Simulation summary

We ran PET-MAD-S 1.6 (machine-learned potential) on W2MoGe3Si3 (space group I4mm) and found that its bulk elastic modulus is 183 GPa. We ran LAK on InAlSb2 (space group Pmn21) and found that its theoretical lowest direct bandgap is 1.010 eV.